Calculated properties

CoPdSi4 [R-3m] / MACE-MPA-0 (machine-learned potential) / average volume per atom: 14 Å³/atom